Simulation summary

amorphous SiO₂ with 4.1 OH/nm², band of the antisymmetric Si-O stretch of O bonded to two Si (the lower in wavenumber of 2 such; one mode per cell) at the reacting site after the step O-H* + O-SiH3* → (O)2SiH2* + H2 (earlier: SiH3(NiPr2) binds at O-H and loses NiPr2 as HNiPr2), 1.5 nm² cell; PBEsol (remark: not checked against measurements; one small patch, and a learned potential made the glass; the product may have lower forms; rough, from few k-points); IR band intensity per simulation cell (sum over both field directions parallel to the surface) 150 km/mol
otherwise H-terminated Si(110), band of the Si-H stretch of SiH bonded to three Si (one mode per cell) at the reacting site after the step GeH3* → GeH* + H2(g) (at two bonded surface atoms (Si-GeH3 and Si-H)), 1.3 nm² cell; PBEsol (remark: not checked against measurements; the product may have lower forms); IR intensity per cell from the dynamic dipole normal to the surface 2.8 km/mol